compound & space group & case & theory & remark & result \\
\hline
MgGeSb$_2$ & Pna2$_1$ & +1% biaxial strain in the (001) plane, other dimensions held & PET-OMat-S+D3(BJ) (machine-learned potential) & - & strain energy E$_s$ 1.875 meV per atom; direction-averaged in-plane stress σ$_{ip}$ (positive for tension) 0.943 GPa \\
Pb3SnTi2O9 & Cm & -0.5% uniaxial strain along [010] & r²SCAN+SOC & doubtful: the cell isn't fully relaxed & electron effective mass 1.62 mₑ \\
ordered Hf$_{0.5}$Ti$_{0.5}$Ge & P2$_1$/m & - & DFT (PBEsol) & - & atomic volume 16.8 Å³ per atom \\
LaCuZr2O6 & P4/mmm & - & DFT (PBE) & - & calculated direct gap E$_g$,dir 1.159 eV \\
ordered Ga$_{0.5}$Al$_{0.5}$N & P3m1 & - & DFT (PBEsol) & - & ΔE relative to R3m -10.61 meV per atom \\
Cu & - & - & revPBE & - & mean density of states in a window of roughly ±0.2 eV centred on E$_F$ 0.308 states/eV per atom; average v$_F$ 10.74 10⁵ m/s \\
CuMnO$_2$ & P$\bar{1}$ & +2.4% biaxial strain in the (100) plane & vdW-DF-cx & - & calculated E$_{gap}$ 0.49 eV \\
CuSi$_4$ & Ccce & - & DFT (PBEsol) & - & a-axis length 5.415 Å; b-axis length 9.719 Å; c-axis length 5.419 Å; density 4.096 g/cc; mean nearest-neighbour distance 2.418 Å \\